Formula & Space group & Functional & Remark & Magnetic moment [μB/atom] \\
\hline
rhombohedral In & R-3m, No. 166 & DFT (r2SCAN) & - & 0.00 \\
Sc3MgSi & P4/nmm & DFT (r2SCAN) & the magnetic order is undecided & 0.00 \\
orthorhombic Sc4AsTe3 & Cmmm, No. 65 & DFT (r2SCAN) & - & 0.00 \\
tetragonal Cs(O2)2Cl & I4/mmm, No. 139 & DFT (r2SCAN) & - & 0.00 \\
Bi6WO12 & R-3 & r2SCAN+rVV10 & - & 0.00 \\
trigonal MnFeIn2O6 & P31m, No. 157 & r2SCAN+U & the magnetic order is undecided & 0.03 \\
orthorhombic YPdRuO5 & Pnma, No. 62 & DFT (r2SCAN) & - & 0.00 \\
monoclinic TaV3O8 & C2, No. 5 & r2SCAN+U & - & 0.33 \\